Experiment gives TiO2 (phase not stated) a band gap of 3.0 eV (bulk). ramsdellite TiO2 (Pnma) was studied in WC, where its theoretical band gap equals 2.5 eV. Vanadium replacing Mo in beta-molybdenum digermanide (I4/mmm) (on 1 of 9 sublattice sites) was studied in r2SCAN meta-GGA, where its lattice constant a equals 3.312 Å, its lattice constant c equals 8.197 Å, its mean distance from the doped site to its 10 nearest neighbours equals 2.690 Å and its change in volume per atom equals -0.377 %. Within PBEsol+D3(BJ), a sheet of Sn2S3Te (Pmc21) (1 layer) is found to have a density of states within about 0.2 eV of the Fermi level of 0.137 states/eV per atom. Zr replacing Zn (Zr_Zn) in ZnCu2GeTe4 (I-4) (on 1 of 4 sublattice sites) was studied in DFT (PBEsol), where its substitution energy equals 0.3 eV. Within GW (G0W0@r2SCAN), TiRb2Cl4Br2 (I4/mmm) is found to have a theoretical band gap of 4.5 eV. Within DFT (PBEsol), a neutral Ti-on-Al antisite in TiMn2Al (P4/mmm) (32-atom cell, from the pure elements) is found to have a defect formation energy of 0.4 eV. A neutral vacancy on the Ga sublattice (V_Ga) (site 5 of 6) in Ga8N7P (Cm) (32-atom simulation cell) was studied in HSE06 hybrid DFT (remark: doubtful: the moment doesn't fit the electron count, so bands are partly filled on this k-mesh), where its theoretical widest gap near the Fermi level equals 0.954 eV, its theoretical gap between filled and empty levels equals 0.000 eV, its net spin moment of the cell equals 1.222 μB and its largest spin moment on one atom equals 0.538 μB. Within HSE06 hybrid DFT, FeRuPd6Ni4 (C2/m) is found to have a volume of 14 Å³/atom. The (010) surface of Sc4HfN5 (Immm) (8.9 Å film) was studied in HSE06 hybrid DFT, where its density of states within about 0.2 eV of the Fermi level equals 0.122 states/eV per atom. Within HISS, GaY3Si3 (Imm2) is found to have a theoretical band gap of 0.0 eV. Au4Nb (I4/mmm) was studied in PET-OMat-S (machine-learned potential), where its shear modulus (Hill average) equals 28.24 GPa, its Young's modulus (Hill average) equals 79.46 GPa, its elastic constant C11 equals 189.1 GPa, its elastic constant C12 equals 108.2 GPa, its elastic constant C13 equals 130.3 GPa and its elastic constant C33 equals 167.0 GPa. Within DFT (PBEsol), the SnZn2Au8 (001) surface (C2/m) (12.8-Å-thick slab) is found to have a theoretical band gap of 0.0 eV. Within HISS, the SnPb3Se2Te2 (010) surface (Cm) (8.8-Å-thick slab) is found to have an ionization energy of 5.1 eV. the NiHfSc (001) surface (Pnma) (3.8-Å-thick slab) was studied in HSE06 hybrid DFT (remark: doubtful: it includes the strain energy of another functional's geometry), where its surface energy equals 1.7 J/m2. Within TASK, the Cd3Mg2SeTe4 (11-20) surface (R3m) (6.8-Å-thick slab) is found to have an electron affinity of 2.8 eV. The (100) surface of Y2Zn2Al (P4/mbm) (13.8 Å film) was studied in HSE12, where its work function equals 2.9 eV. Within r2SCAN meta-GGA, Ge replacing Cr (Ge_Cr) in C15 Cr2Nb (on 1 of 16 sublattice sites) is found to have a substitution energy of -1.5 eV. Within DFT (PBEsol), La2RhCo3As4 (P-4m2) is found to have an elastic constant C13 of 109.2 GPa, an elastic constant C33 of 234.9 GPa, an elastic constant C44 of 87.39 GPa and a Poisson's ratio (Hill average) of 0.291. Cd replacing Nb (Cd_Nb) in cubic NbBaO3 (on 1 of 8 sublattice sites) was studied in HSE06 hybrid DFT, where its density of states within about 0.4 eV of the Fermi level equals 0.147 states/eV per atom. Within DFT (PBEsol), Br replacing Mg (Br_Mg) in pyrite-type magnesium dioxide (on 1 of 8 sublattice sites) is found to have a net spin moment of the cell of 3 μB and a largest spin moment on one atom of 0.997 μB. Cu4Ge2Te3Se3 (P1) was studied in r2SCAN meta-GGA, where its median energy of the optical transitions equals 2.231 eV and its energy of mixing from Cu2GeSe3 and Cu2GeTe3 in the Cmc21 structure equals 5.826 meV/atom. Within optPBE-vdW, the (100) surface of HfRh2Al5 (I4/mmm) (10.1 Å film) is found to have a density of states within about 0.2 eV of the Fermi level of 0.566 states/eV per atom. Cd replacing Ag (Cd_Ag) in HgAg2O4 (I4_1/a) (on 1 of 8 sublattice sites) was studied in r2SCAN+D4, where its net spin moment of the cell equals 1 μB and its largest spin moment on one atom equals 0.201 μB. In the lab, undoped MgTiO3 (geikielite, R-3) shows a band gap of 3.7 eV. Within HSE06 hybrid DFT, Pb replacing Ti (Pb_Ti) in LiNbO3-type magnesium metatitanate (R3c) (on 1 of 8 sublattice sites) is found to have a theoretical widest gap near the Fermi level of 4.322 eV and a theoretical gap between filled and empty levels of 4.322 eV.